DFT results

Compound & Symmetry & Theory & Result \\
\hline
BaEu$_{2}$Si$_{3}$O$_{10}$ & P2$_{1}$/m, monoclinic & r2SCAN & m*$_{DOS}$ (electrons) 12 mₑ; effective density of states in the conduction band at 300 K 9.9e+20 cm^-3; gap to the next-higher conduction band in the same spin channel 0.00 eV; energy separation to the opposite-spin conduction band minimum 3.77 eV; hole effective mass 12 mₑ; density of states effective mass of holes 8.8 mₑ \\
SrBi$_{2}$PdO$_{6}$ & R3, rhombohedral & r2SCAN & m*$_{DOS}$ (electrons) 2.8 mₑ; effective density of states in the conduction band at 300 K 1.2e+20 cm^-3; E$_{CB2}$ − E$_{CB1}$ 0.44 eV; hole effective mass 4.8 mₑ; density of states effective mass of holes 6.7 mₑ; effective DOS N$_{v}$ (T = 300 K) 4.4e+20 cm^-3 \\
C$_{22}$H$_{12}$N$_{4}$ & P-1, triclinic & r2SCAN+rVV10 & m*$_{DOS}$ (electrons) 5.8 mₑ; effective density of states in the conduction band at 300 K 3.5e+20 cm^-3; E$_{CB2}$ − E$_{CB1}$ 2.80 eV; hole effective mass 25 mₑ; density of states effective mass of holes 11 mₑ; effective DOS N$_{v}$ (T = 300 K) 9e+20 cm^-3 \\
RbLu(SeO4)2 & P-3 & r2SCAN & m*$_{DOS}$ (electrons) 0.59 mₑ; effective density of states in the conduction band at 300 K 1.1e+19 cm^-3; E$_{CB2}$ − E$_{CB1}$ 1.23 eV; hole effective mass 7.4 mₑ; density of states effective mass of holes 10 mₑ; effective DOS N$_{v}$ (T = 300 K) 8.1e+20 cm^-3 \\
ordered CsHg$_{0.5}$Cd$_{0.5}$Cl$_{3}$ & Fm-3m, cubic & r2SCAN+rVV10 & m*$_{DOS}$ (electrons) 0.23 mₑ; effective density of states in the conduction band at 300 K 2.7e+18 cm^-3; E$_{CB2}$ − E$_{CB1}$ 4.90 eV; hole effective mass 0.67 mₑ; density of states effective mass of holes 4.2 mₑ; effective DOS N$_{v}$ (T = 300 K) 2.2e+20 cm^-3 \\
Br$_4$InK$_2$Rb & P2/m & r2SCAN+rVV10 & m*$_{DOS}$ (electrons) 0.68 mₑ; effective density of states in the conduction band at 300 K 1.4e+19 cm^-3; E$_{CB2}$ − E$_{CB1}$ 0.75 eV; hole effective mass 4.3 mₑ; density of states effective mass of holes 9.7 mₑ; effective DOS N$_{v}$ (T = 300 K) 7.5e+20 cm^-3 \\
K2SeBr2F4 & I4/mmm & r2SCAN & m*$_{DOS}$ (electrons) 5.3 mₑ; effective density of states in the conduction band at 300 K 3.1e+20 cm^-3; E$_{CB2}$ − E$_{CB1}$ 2.24 eV; hole effective mass 0.66 mₑ; density of states effective mass of holes 6.4 mₑ; effective DOS N$_{v}$ (T = 300 K) 4.1e+20 cm^-3 \\
MoF5 & C2/c & r2SCAN+U+rVV10 & m*$_{DOS}$ (electrons) 5.3 mₑ; effective density of states in the conduction band at 300 K 3.1e+20 cm^-3; gap to the next-higher conduction band in the same spin channel 0.33 eV; energy separation to the opposite-spin conduction band minimum 0.53 eV; hole effective mass 12 mₑ; density of states effective mass of holes 12 mₑ \\
Li$_{7}$Ti$_{5}$O$_{12}$ & P1, triclinic & r2SCAN+U & m*$_{DOS}$ (electrons) 5.1 mₑ; effective density of states in the conduction band at 300 K 2.9e+20 cm^-3; gap to the next-higher conduction band in the same spin channel 0.02 eV; energy separation to the opposite-spin conduction band minimum 0.04 eV; hole effective mass 4.0 mₑ; density of states effective mass of holes 3.0 mₑ \\
Na$_{2}$TlLaF$_{8}$ & Pmmm, orthorhombic & r2SCAN & m*$_{DOS}$ (electrons) 1.0 mₑ; effective density of states in the conduction band at 300 K 2.6e+19 cm^-3; E$_{CB2}$ − E$_{CB1}$ 3.46 eV; hole effective mass 3.9 mₑ; density of states effective mass of holes 12 mₑ; effective DOS N$_{v}$ (T = 300 K) 9.9e+20 cm^-3 \\
Ca$_{2}$BiMnO$_{6}$ & Cmc2$_{1}$, orthorhombic & r2SCAN+U & m*$_{DOS}$ (electrons) 5.2 mₑ; effective density of states in the conduction band at 300 K 3e+20 cm^-3; gap to the next-higher conduction band in the same spin channel 0.00 eV; energy separation to the opposite-spin conduction band minimum 0.90 eV; hole effective mass 3.5 mₑ; density of states effective mass of holes 4.6 mₑ \\
C$_{12}$H$_{34}$Cl$_{2}$N$_{2}$O$_{2}$ & P-1, triclinic & r2SCAN+rVV10 & m*$_{DOS}$ (electrons) 1.0 mₑ; effective density of states in the conduction band at 300 K 2.5e+19 cm^-3; E$_{CB2}$ − E$_{CB1}$ 0.17 eV; hole effective mass 20 mₑ; density of states effective mass of holes 15 mₑ; effective DOS N$_{v}$ (T = 300 K) 1.4e+21 cm^-3 \\
KTP-type NaTiO(PO$_{4}$) & - & r2SCAN & m*$_{DOS}$ (electrons) 18 mₑ; effective density of states in the conduction band at 300 K 1.9e+21 cm^-3; E$_{CB2}$ − E$_{CB1}$ 0.00 eV; hole effective mass 13 mₑ; density of states effective mass of holes 9.5 mₑ; effective DOS N$_{v}$ (T = 300 K) 7.3e+20 cm^-3 \\
Ba7Rh(BO3)6 & R-3 & r2SCAN & m*$_{DOS}$ (electrons) 10 mₑ; effective density of states in the conduction band at 300 K 8.5e+20 cm^-3; gap to the next-higher conduction band in the same spin channel 2.31 eV; energy separation to the opposite-spin conduction band minimum 2.08 eV; hole effective mass 31 mₑ; density of states effective mass of holes 8.1 mₑ \\
Cs2AgZn2F7 & I4/mmm & r2SCAN & m*$_{DOS}$ (electrons) 0.62 mₑ; effective density of states in the conduction band at 300 K 1.2e+19 cm^-3; E$_{CB2}$ − E$_{CB1}$ 2.49 eV; hole effective mass 29 mₑ; density of states effective mass of holes 42 mₑ; effective DOS N$_{v}$ (T = 300 K) 6.9e+21 cm^-3 \\
TbMoO4F & P21/c & r2SCAN & m*$_{DOS}$ (electrons) 6.0 mₑ; effective density of states in the conduction band at 300 K 3.7e+20 cm^-3; E$_{CB2}$ − E$_{CB1}$ 0.00 eV; hole effective mass 3.7 mₑ; density of states effective mass of holes 4.7 mₑ; effective DOS N$_{v}$ (T = 300 K) 2.5e+20 cm^-3 \\
Li$_{6}$FeV(CO$_{3}$)$_{2}$(PO$_{4}$)$_{2}$ & Pm, monoclinic & r2SCAN+U & m*$_{DOS}$ (electrons) 24 mₑ; effective density of states in the conduction band at 300 K 3e+21 cm^-3; gap to the next-higher conduction band in the same spin channel 0.24 eV; density of states effective mass of holes 27 mₑ; effective DOS N$_{v}$ (T = 300 K) 3.6e+21 cm^-3; E(VB) − E(VB−1) in the spin channel of the valence-band maximum 0.07 eV \\
CsAuPuTe$_{3}$ & P2$_{1}$/m, monoclinic & r2SCAN+rVV10 & m*$_{DOS}$ (electrons) 5.8 mₑ; effective density of states in the conduction band at 300 K 3.5e+20 cm^-3; gap to the next-higher conduction band in the same spin channel 0.00 eV; hole effective mass 2.0 mₑ; density of states effective mass of holes 3.7 mₑ; effective DOS N$_{v}$ (T = 300 K) 1.8e+20 cm^-3 \\
Cs$_{2}$PbCd$_{2}$Se$_{4}$ & C2/m, monoclinic & r2SCAN+rVV10 & m*$_{DOS}$ (electrons) 0.80 mₑ; effective density of states in the conduction band at 300 K 1.8e+19 cm^-3; E$_{CB2}$ − E$_{CB1}$ 0.37 eV; hole effective mass 1.3 mₑ; density of states effective mass of holes 2.5 mₑ; effective DOS N$_{v}$ (T = 300 K) 9.8e+19 cm^-3 \\
K$_{4}$CeAc$_{3}$S$_{8}$ & R-3m, rhombohedral & r2SCAN+rVV10 & m*$_{DOS}$ (electrons) 11 mₑ; effective density of states in the conduction band at 300 K 8.7e+20 cm^-3; gap to the next-higher conduction band in the same spin channel 0.01 eV; energy separation to the opposite-spin conduction band minimum 0.11 eV; density of states effective mass of holes 17 mₑ; effective DOS N$_{v}$ (T = 300 K) 1.7e+21 cm^-3 \\
Ba$_{4}$La$_{3}$F$_{17}$ & P1, triclinic & r2SCAN & m*$_{DOS}$ (electrons) 24 mₑ; effective density of states in the conduction band at 300 K 3e+21 cm^-3; E$_{CB2}$ − E$_{CB1}$ 0.03 eV; density of states effective mass of holes 30 mₑ; effective DOS N$_{v}$ (T = 300 K) 4.2e+21 cm^-3; VB1–VB2 splitting 0.01 eV \\
C$_{12}$H$_{17}$Cl$_{2}$NO$_{4}$ & P-1, triclinic & r2SCAN+rVV10 & m*$_{DOS}$ (electrons) 7.7 mₑ; effective density of states in the conduction band at 300 K 5.3e+20 cm^-3; E$_{CB2}$ − E$_{CB1}$ 0.23 eV; hole effective mass 13 mₑ; density of states effective mass of holes 8.6 mₑ; effective DOS N$_{v}$ (T = 300 K) 6.4e+20 cm^-3 \\
panichiite ((NH$_{4}$)$_{2}$SnCl$_{6}$) & - & r2SCAN+rVV10 & m*$_{DOS}$ (electrons) 0.51 mₑ; effective density of states in the conduction band at 300 K 9.3e+18 cm^-3; E$_{CB2}$ − E$_{CB1}$ 2.76 eV; hole effective mass 2.1 mₑ; density of states effective mass of holes 8.4 mₑ; effective DOS N$_{v}$ (T = 300 K) 6.1e+20 cm^-3 \\
La$_{3}$FeAlS$_{7}$ & P6$_{3}$, hexagonal & r2SCAN & m*$_{DOS}$ (electrons) 8.4 mₑ; effective density of states in the conduction band at 300 K 6.1e+20 cm^-3; gap to the next-higher conduction band in the same spin channel 0.16 eV; hole effective mass 4.6 mₑ; density of states effective mass of holes 5.5 mₑ; effective DOS N$_{v}$ (T = 300 K) 3.2e+20 cm^-3 \\